DFT results

Ca2WO5 in C2
functional: PBEsol
remark: doubtful
directionally averaged hole effective mass (harmonic mean): 2.330 m_0

SnWMoS6 in Cm, sheet, 2 layers
functional: r²SCAN+D3(BJ)
directionally averaged hole effective mass (harmonic mean): 0.716 m_0

InSbSSe2 in P3m1
functional: LDA
directionally averaged hole effective mass (harmonic mean): 0.453 m_0

copper sulfate (CuSO4) in P21/m, 2D form, 3 layers
functional: HSE06+D3(BJ)
remark: not the ground state
directionally averaged hole effective mass (harmonic mean): 2.234 m_0
maximum atom-resolved spin moment: 0.753 Bohr magnetons

KHgTlTe in F-43m
functional: LAK
directionally averaged hole effective mass (harmonic mean): 1.218 m_0

Mo2O2Br3Cl5 in P1
functional: r²SCAN+rVV10
remark: doubtful
directionally averaged hole effective mass (harmonic mean): 1.706 m_0

BaSeS in Cmcm
functional: HLE17
directionally averaged hole effective mass (harmonic mean): 0.905 m_0

PbSn3SeS3 in Cm
functional: SOGGA
directionally averaged hole effective mass (harmonic mean): 0.160 m_0

Ba2CaMgCd2P2As2 in Cm
functional: PBEsol
directionally averaged hole effective mass (harmonic mean): 0.256 m_0
isotropic shear modulus μ (Hill approximation): 30.85 GPa
Young's modulus E in the Hill approximation: 77.00 GPa
largest normal-mode wavenumber at the simulation cell's Brillouin-zone center: 270.5 cm^-1
mixing enthalpy with respect to Cmc21 BaCaCdPAs and Cmc21 BaMgCdPAs: -1.631 meV/atom
Poisson's ratio (Voigt–Reuss–Hill average): 0.248

YLuF6 in Fm-3m
functional: r²SCAN
remark: doubtful
directionally averaged hole effective mass (harmonic mean): 5.232 m_0

Cd2SiGeP4 in I-4
functional: r²SCAN
directionally averaged hole effective mass (harmonic mean): 0.270 m_0
isotropic shear modulus μ (Hill approximation): 41.05 GPa
Young's modulus E in the Hill approximation: 104.9 GPa
mixing enthalpy with respect to I-42d CdSiP2 and I-42d CdGeP2: -0.132 meV/atom
Poisson's ratio (Voigt–Reuss–Hill average): 0.278
longitudinal sound speed in the polycrystalline material: 5.590 km s⁻¹

Mg2ZnV2O8 in C2/m
functional: r²SCAN
directionally averaged hole effective mass (harmonic mean): 1.596 m_0
isotropic shear modulus μ (Hill approximation): 64.07 GPa
Young's modulus E in the Hill approximation: 164.8 GPa
mixing enthalpy with respect to R-3m Mg3V2O8 and R-3m Zn3V2O8: -1.791 meV/atom
Poisson's ratio (Voigt–Reuss–Hill average): 0.286
longitudinal sound speed in the polycrystalline material: 7.309 km s⁻¹

Pb10Mg2Te5Se6S in I4mm
functional: N12
remark: doubtful: the gap is so narrow that the bands may be inverted
directionally averaged hole effective mass (harmonic mean): 0.125 m_0

rhombohedral perovskite BiAlO3
functional: PBEsol
directionally averaged hole effective mass (harmonic mean): 1.579 m_0

LiMgCl2Br in P21/m
functional: r²SCAN
remark: doubtful
directionally averaged hole effective mass (harmonic mean): 1.478 m_0

SrMnF6 in R-3m
functional: HSE06
directionally averaged hole effective mass (harmonic mean): 2.746 m_0
maximum atom-resolved spin moment: 2.670 Bohr magnetons

Mg2Hg2Te3Se in Pm
functional: GLLB-SC
directionally averaged hole effective mass (harmonic mean): 0.449 m_0

Y2Sc6AlGaN10 in C2
functional: mBJ
directionally averaged hole effective mass (harmonic mean): 0.463 m_0

Li2SnO3 in Cmc21
functional: PBEsol
directionally averaged hole effective mass (harmonic mean): 1.269 m_0

CaNbVO6 in Cm
functional: r²SCAN
remark: doubtful
directionally averaged hole effective mass (harmonic mean): 4.158 m_0

BaSr2Si3O9 in R3m
functional: PBEsol+D3
directionally averaged hole effective mass (harmonic mean): 1.524 m_0

Sn4PtS10 in C2/m
functional: r²SCAN+D3(BJ)
directionally averaged hole effective mass (harmonic mean): 1.444 m_0

BeTlSbCl6 in P3, sheet, 1 layer
functional: r²SCAN+rVV10
directionally averaged hole effective mass (harmonic mean): 2.531 m_0

RbZnAuTe2 in Cmme
functional: BLYP+D3(BJ)
directionally averaged hole effective mass (harmonic mean): 0.590 m_0

AlB3N2P2 in Cm
functional: r²SCAN+D3(BJ)
remark: doubtful
directionally averaged hole effective mass (harmonic mean): 0.606 m_0

BeCdHgTe3 in Cm
functional: PBEsol
directionally averaged hole effective mass (harmonic mean): 0.159 m_0
isotropic shear modulus μ (Hill approximation): 19.42 GPa
Young's modulus E in the Hill approximation: 51.15 GPa
Poisson's ratio (Voigt–Reuss–Hill average): 0.317
longitudinal sound speed in the polycrystalline material: 3.315 km s⁻¹

K2CdGeSeS3 in Cm
functional: PBEsol
directionally averaged hole effective mass (harmonic mean): 0.786 m_0
mixing enthalpy with respect to I-42m K2CdGeSe4 and I-42m K2CdGeS4: 3.551 meV/atom

Pb7S2Se2Te3 in P-1
functional: AM05
directionally averaged hole effective mass (harmonic mean): 0.122 m_0

ZrTi2Pd4Sb4 in I-42m
functional: r²SCAN
directionally averaged hole effective mass (harmonic mean): 0.678 m_0
mixing enthalpy with respect to I-42m Zr3Pd4Sb4 and I-42m Ti3Pd4Sb4: 8.716 meV/atom

AgAlSTe in Cc
functional: WC
directionally averaged hole effective mass (harmonic mean): 0.344 m_0
isotropic shear modulus μ (Hill approximation): 17.60 GPa
Young's modulus E in the Hill approximation: 48.04 GPa
largest normal-mode wavenumber at the simulation cell's Brillouin-zone center: 423.5 cm^-1
Poisson's ratio (Voigt–Reuss–Hill average): 0.365
longitudinal sound speed in the polycrystalline material: 4.114 km s⁻¹

strontium zinc oxide (SrZnO2) in P3121
functional: LDA
directionally averaged hole effective mass (harmonic mean): 2.897 m_0

ordered AgCl0.5I0.5 in I-42d
functional: PBEsol+D3(BJ)
remark: doubtful: it relaxed to a cell whose proportions differ from the given one's by over 8%
directionally averaged hole effective mass (harmonic mean): 0.601 m_0
largest normal-mode wavenumber at the simulation cell's Brillouin-zone center: 220.2 cm^-1